First-principles data

B₅P₂AsSb₂ (C2, monoclinic) | DFT (PBEsol) | longitudinal sound speed in the polycrystalline material 7.612 km/s | polycrystalline shear wave velocity 4.854 km/s | θD from the mean sound velocity 656.4 K
La₃Sb (Pm3̄m, cubic) | HSE06 hybrid DFT | DOS within ~0.4 eV of EF 0.957 states/eV per atom